PBEsol gives the band of the C-C stretch of CH3 bonded to C (mixed with the rock of CH3 bonded to C; the lower in wavenumber of 2 such; 3 modes per cell) at the reacting site after the step O-H* + Hf(OEt)4 → O-Hf(OEt)3* + EtOH on α-cristobalite SiO2(101) with 4.9 single silanols per nm² (1.6 nm² cell) (remark: such values missed their lab check in r2SCAN+rVV10; the product may have lower forms) a harmonic wavenumber (intensity-weighted mean) of 910 cm-1.